optB88-vdW//rev-vdW-DF2 predicts that SiCl₂OC(CH₃)(CHC(CH₃)(O))(a) fragmentation to acac(a) + SiCl₂(a) on (011)-oriented IrSi with a terminating layer of Si (axes chosen so that b < a < c) (acac: acetylacetonate) (remark: the same calculation in rev-vdW-DF2 missed its lab check) has an activation energy (E_a) relative to the adsorbed reactant state of 0.89 eV.

ωB97M-V//PBE0-D3(BJ) gives the gas-phase reaction GeF2Cl2 → GeF2Cl + Cl a ΔH_diss(298 K) of the bond of 380.9 kJ/mol, a Gibbs free energy change of the reaction at 298 K and 1 bar of 337 kJ/mol, a Gibbs free energy change of the reaction at 500 K and 1 bar of 308 kJ/mol and a Gibbs free energy change of the reaction at 700 K and 1 bar of 278 kJ/mol.

HSE06 predicts that BaCu (P6₃/mmc, #194) (cell and coordinates from the r²SCAN meta-GGA) (remark: without dispersion, so weakly bound layers or chains may lie too far apart) has an a-axis ρ₀λ figure of merit in the constant-mean-free-path approximation of 34.1 ×10⁻¹⁶ Ω m², a product of bulk resistivity and electron mean free path for current along c, with constant mean free path of 33.3 ×10⁻¹⁶ Ω m² and a ρ_0λ from the directionally averaged conductivity in the constant-mean-free-path approximation of 33.9 ×10⁻¹⁶ Ω m².

PBE0-D3(BJ)/SMD//B3LYP-D4 gives NH₃-mediated Ge–Si bond hydrolysis in Ge(SiH₃)(OH)₂–SiH₃ (SiGe cluster model) in water (associative pathway, 3 additional explicit waters, etchant concentration 1 mol/L) (remark: this method missed its lab check) a free energy of the pre-reaction complex with respect to the isolated reactants at 25 °C of 9.7 kJ/mol, a ΔG of the first intermediate (adduct) vs. separated reactants at 25 °C of 47.7 kJ/mol, a free energy of intermediate 2, with the bond cleaved and a new group on the centre, relative to the isolated reactants at 25 °C of 101.3 kJ/mol, a ΔG‡ for H transfer via TS3 measured from the separated reactants at 25 °C of 103.3 kJ/mol and a ΔG(separated reactants → product complex) at 25 °C of 0.3 kJ/mol.

r2SCAN-D4//ωB97X-D3(BJ) gives gaseous AlMe3(NMe3) (name: trimethyl(trimethylamine)aluminium) (remark: not checked against measurements) a VIE of 8.37 eV and a first adiabatic ionization energy of 7.58 eV.

binary-encounter-Bethe (BEB) theory on Hartree-Fock orbitals with an ωB97M-V threshold predicts that gaseous ZrMe(OMe) (name: methoxo(methyl)zirconium) (remark: not checked against measurements; Hartree-Fock's electronic state may differ from DFT's; a ground state's spin is unsure) has an ionization rate constant K_iz for Maxwellian electrons at T_e = 2 eV of 1.7e-15 m³/s, an ionization rate constant K_iz for Maxwellian electrons at T_e = 3 eV of 7.2e-15 m³/s, an ionization rate constant K_iz for Maxwellian electrons at T_e = 5 eV of 2.9e-14 m³/s and an ionization rate constant K_iz for Maxwellian electrons at T_e = 10 eV of 1.1e-13 m³/s.

PBEsol gives wurtzite Al0.75Sc0.25N with Ca on 4.17% of the cation sites and Hf on 4.17% of the cation sites (stress-free, one quasi-random Al32Sc12Hf2Ca2N48 cell, single domain) (remark: not checked against measurements) a piezoelectric stress constant e33 of 2.45 C/m2, a piezoelectric stress constant e31 of -0.74 C/m2, a piezoelectric stress constant e15 of -0.30 C/m2 and an e31,f of -2.28 C/m2.

r2SCAN ΔSCF on r2SCAN+rVV10 geometries predicts that an F atom (bonded to Si of the surface; the lower in binding energy of 2 such) of reacted F2 (split into 2 × F (on Si)) on amorphous Si3N4 with 4.3 NH2 and 4.3 NH per nm² (coverage 0.86 per nm²) (remark: not checked against measurements; one small patch, and a learned potential made the glass; the surface is metastable, as it has a lower form; other products may be lower) has a BE(F 1s) − BE(F 1s, F bonded to F in F₂ gas) of -7.12 eV, an initial-state component of the F 1s binding-energy shift with respect to F bonded to one other F in the free F₂ molecule of -4.77 eV and a core-hole screening component of the F 1s XPS shift relative to F-bonded F in gaseous F₂ of -2.35 eV.

HSE06 ΔSCF on r2SCAN+rVV10 geometries predicts that a Cl atom (in Cl3Hf; bonded to Hf; one of 3 alike) of the adsorbed product of the step O-H* + HfCl4 → O-HfCl3* + HCl on SiO₂ (amorphous, 4.1 surface OH per nm²) (surface coverage 0.69 nm⁻²) (remark: its lab check passed, but had no case like this; one small patch, and a learned potential made the glass; the surface is metastable, as it has a lower form; the product may have lower forms) has a Cl 2p3/2 core-electron binding energy (CEBE) from the adsorbate-free substrate's vacuum level on a scale anchored to one measured line of 204.94 eV.

B3LYP-D4/C-PCM with no outer waters gives aqueous [Ce(C2O4)(OH)(H2O)4] (distorted capped trigonal prismatic, doublet, ligand bound by 2 carboxyl O; ligand, in any protonation state: oxalate) (remark: a structure keeps a stray imaginary mode) a highest harmonic vibrational frequency of 3842 cm^-1.

G₀W₀@r2SCAN + r2SCAN relaxation energies gives tin at the selenium position (SnSe) in ZnSe (remark: an unsure finite-size correction; may be too deep; the host's gap may be too narrow; a doubtful quasiparticle; not converged with the cell's size; not checked against measurements) a (4+/2+) thermodynamic transition level above the valence band edge of 0.51 eV.

r2SCAN with semicore states gives an O atom (bonded to 1 In, 1 Ga and 2 Zn at 1.90 to 2.13 Å) in amorphous InGaZnO4 of low density (5.24 g/cm³) (defect-free, quenched sample 4) (remark: such values missed their lab check; a learned potential made the glass) a C_Q (e²qQ/h) of ¹⁷O of 1.73 MHz.

CCSD(T)//PBE0-D3(BJ) gives the gas-phase reaction ZnCl(NHMe) → ZnHCl + HN=CH2 (remark: not checked against measurements) an enthalpy of activation, ΔH‡, at T = 298 K for one step of 179.6 kJ/mol.

r2SCAN+rVV10 predicts that the reaction O-H* + AlMe2(OiPr) → O-AlMe2* + iPrOH (AlMe2(OiPr) = isopropoxodimethylaluminium) at a full inhibitor layer of (dimethylamino)trimethylsilane (bound by SiMe3(NMe2) + H* → SiC3H9* + C2H7N; 2.7 per nm²), less one molecule per cell, on amorphous Al2O3 with 7.2 OH per nm² (1.11 nm² cell) (remark: one patch of a glass that a learned potential made; the slab has a lower form) has a Bader partial charge on the reacting Al atom in the transition-state structure of 2.47 e.

r2SCAN-D4//ωB97X-D3(BJ) predicts that the electron-attachment-induced fragmentation of vapor-phase GaHBr₂ into GaHBr⁻ and neutral Br (remark: not checked against measurements) has a thermochemical threshold at 0 K of 1.78 eV.

RPBE//rev-vdW-DF2 gives RhCl(PF₃)₂(a) → RhCl(PF₃)(a) + PF₃(a), RhAl(110), Al/Rh termination (remark: this method puts whole depositions too far uphill) a ΔE_r (each adsorbed species calculated separately) of -0.98 eV.

ωB97M-V/SMD//B3LYP-D4 predicts that the second intermediate in the aqueous cleavage of the Si-O bond of Si(C2H5)(OH)2-OSiH3 (a cluster model of a low-k film or a silane's monolayer) by HF with H3O⁺ (3 further explicit waters, etchant at 1 mol/L, its parts already together, associative path; at this point: adduct) has a Wiberg bond index of the Si–O bond to the leaving group of 0.36, an intrinsic atomic orbital partial charge on the central silicon atom of 1.84 e, an IAO charge on the leaving O of -0.86 e and a Wiberg bond order of the new Si–F bond of 0.53.

r2SCAN predicts that the (332)[1-10] symmetric tilt grain boundary in θ-CuAl2 (remark: not checked against measurements) has a work of separation of 2.38 J m⁻².

ωB97M-V/SMD//B3LYP-D4 gives the aqueous cleavage of the Zr-N bond of Zr(OH)3-NHZr(OH)3 (a cluster model of the oxidised surface of a nitride of Zr) by F⁻ (3 further explicit waters, etchant at 1 mol/L, a path on which the metal first binds the new group) (remark: this method missed its lab check; includes the metal's uptake of water; the metal may hold too few waters; forms with a further bridge, which can be much lower, were left out) an electronic energy of the entrance-channel complex relative to the separated-reactant asymptote of -208.9 kJ/mol, an electronic energy of the Zr–F bond-forming first transition state with respect to the separated reactants of -194.1 kJ/mol, a ΔE_el of the intermediate vs. separated reactants (scissile bond intact, new non-aqua ligand on the metal) of -244.8 kJ/mol, an electronic energy of TS2 (Zr-N bond cleavage) relative to the separated reactants of -192.7 kJ/mol and an electronic energy of the product complex relative to the isolated reactants of -278.1 kJ/mol.

LDA on r2SCAN+rVV10 geometries gives a free-standing (111) film of 5 cation layers cut from monoclinic (P21/c) ZrO2 (with 1 × (O added as a peroxide) on each face per 49 Å² cell) (remark: not checked against measurements) a γ_surf (mean of both faces, relative to the crystal and free O2 at 0 K) of 1.46 J m⁻², an energy with respect to the bulk monoclinic (P21/c) phase and isolated O₂ at 0 K of 450.8 meV per cation, a chemisorption energy per O from O₂ as a peroxo species on the bare film (negative when favoured) of -0.177 eV and a size of the vacuum-level shift from one face to the other of 0.00 eV.

r2SCAN with HSE06 band edges predicts that Sn on Si's site in zinc-blende GeSi (F-43m) (in the growth that favours it most, with chemical potentials relative to the elements of 0 eV for Sn and 0 eV for Si) (remark: not checked against measurements) has a defect formation energy of the 0 charge state for E_F at the valence band edge of 0.39 eV and a defect formation energy E^f for a mid-gap Fermi level of 0.39 eV.

PBE0-D3(BJ) gives the gas-phase reaction SiCl3CH3 → CH3 + SiCl3 (remark: not checked against measurements) a reaction enthalpy at 298 K of 379.8 kJ/mol and a ΔS_rxn (298 K, 1 bar) of 165 J/(mol K).

rev-vdW-DF2 gives the InP(110)-supported Ir_2 cluster (bare support) (most stable isomer identified, with any surface reaction) (remark: the same calculation in r2SCAN+rVV10 missed its lab check; an atom lies within the surface; it reacts with the surface, and a lower structure may well be missing) a binding energy per atom relative to isolated adatoms (positive = bound) of 1.57 eV, an E_f/atom, referenced to the bulk metal of 0.61 eV and an E_bind per atom, free-atom reference (positive = stable) of 7.10 eV.

r2SCAN+rVV10 gives a single Ta adatom on bare Si(100), with buckled dimers (p(2×2)) (unreacted with the surface) (remark: this method missed its lab check; may include a change of the surface itself) an atomic binding energy to the surface, referenced to the atom in vacuum (positive if bound) of 6.87 eV.

harmonic transition-state theory on RPBE//rev-vdW-DF2 predicts that the conversion of adsorbed TiI₄ and adsorbed AlI₂ into adsorbed AlI₃ and adsorbed TiI₃ on Al-terminated Al₃Ti(110) (remark: close to its periodic image, so may depend on the cell's size; further bonds break past the saddle) has a log10(k_f/s⁻¹) at 200 °C, per site at unit coverages of 6.8, a log10(k_f/s⁻¹) at 300 °C, per site at unit coverages of 7.8, a log10(k_f/s⁻¹) at 400 °C, per site at unit coverages of 8.5 and a common logarithm of the rate constant of the back reaction in s⁻¹ per site, at 300 °C and unit coverages of 6.5.

PBE0-D3(BJ)/SMD//B3LYP-D4 gives the aqueous cleavage of the Si-O bond of Si(OH)3-OAl(OH)3⁻ (a cluster model of a silicate of Al) by OH⁻ (associative pathway, 3 additional explicit waters, etchant concentration 1 mol/L) (remark: this method missed its lab check; continuum solvation is poor at so high a charge; the metal has fewer neighbors than in many solids, so may react far more easily than its film; the metal may hold too few waters; forms with a further bridge, which can be much lower, were left out) a Gibbs free energy barrier at 25 °C (largest rise from the reactants or any preceding minimum) of 77.4 kJ/mol and a base-10 logarithm of the per-bond Eyring rate in s⁻¹ at 25 °C and an etchant concentration of 1 mol L⁻¹ of -0.8.

harmonic transition-state theory on RPBE//rev-vdW-DF2 gives the reaction Ru(Cp)* + H* → Ru* + CpH* on Ru/Si-terminated CsCl-type RuSi(110) (remark: the saddle is only one stage's, and another may be higher; DFT didn't follow the whole path) a log10(k_f/s⁻¹) at 200 °C, per site at unit coverages of -20.6, a log10(k_f/s⁻¹) at 300 °C, per site at unit coverages of -14.9, a log10(k_f/s⁻¹) at 400 °C, per site at unit coverages of -10.8 and a common logarithm of the rate constant of the back reaction in s⁻¹ per site, at 300 °C and unit coverages of 1.6.

r2SCAN+rVV10 gives monoclinic P21/c ZrO₂ with 6.25% cation-site Sr doping and 3.12% of O sites vacant for charge compensation (zero stress, one Zr₃₀Sr₂O₆₂ special quasirandom structure (SQS)) an effective number of nearest neighbors of Sr of 5.7, a mean interatomic distance from Sr to its bonded neighbors of 2.392 Å, an effective number of nearest neighbors of Zr of 6.5, a mean interatomic distance from Zr to its bonded neighbors of 2.136 Å, an effective number of nearest neighbors of O of 3.3 and a mean interatomic distance from O to its bonded neighbors of 2.143 Å.

optB88-vdW//rev-vdW-DF2 gives CH₃CHOH* on Cl-precovered Rh(111), 6.0 Cl nm⁻² (in-plane cell area 1.01 nm²) (remark: the same calculation in rev-vdW-DF2 missed its lab check on clean surfaces) a formation energy E_f with respect to gaseous CH₄, H₂O and H₂ of 1.30 eV and an adsorption energy relative to that on the clean surface (positive = destabilized) of 0.05 eV.

r2SCAN+rVV10 gives monoclinic P21/c ZrO₂ with 6.25% Sc substitution on the cation sublattice and, on the O sublattice, 1.56% charge-compensating plus 3.12% uncompensated vacancies (zero stress, one Zr₃₀Sc₂O₆₁ special quasirandom structure (SQS)) an effective number of nearest neighbors of Sc of 6.3, a mean interatomic distance from Sc to its bonded neighbors of 2.128 Å, an effective number of nearest neighbors of Zr of 6.4, a mean interatomic distance from Zr to its bonded neighbors of 2.137 Å, an effective number of nearest neighbors of O of 3.4 and a mean interatomic distance from O to its bonded neighbors of 2.137 Å.

rev-vdW-DF2 gives the reaction SiOC(CF3)(CHC(CF3)(O))* → hfac* + Si* on Ru(0001) (hfac: hexafluoroacetylacetonate) an O–Si distance in the transition state, breaking bond of 2.74 Å, a magnitude of the TS imaginary frequency with the slab atoms held fixed of 67 cm^-1, a net charge on the adsorbate at the saddle point (Bader partitioning) of -0.82 e and a ZPE difference between transition state and initial state of -0.02 eV.

r2SCAN+rVV10 predicts that the reaction SiH4(g) → SiH3* + H* (dissociative adsorption; SiH3 goes to the Ge atom and H to the Si atom) at the two atoms of one dimer (bare Si and bare Ge) on clean Si0.75Ge0.25(001)-2×1, strained to the lattice of Si (−1.0%) (2.36 nm² cell) (remark: this method missed its lab check on barriers; one random arrangement of the alloy) has an activation energy from the adsorbed state of 0.40 eV, a transition state energy with respect to the isolated reactants of -0.05 eV, a barrier for the reverse reaction of 1.85 eV and an overall reaction barrier, maximum energy rise from any state to a subsequent state of 0.40 eV.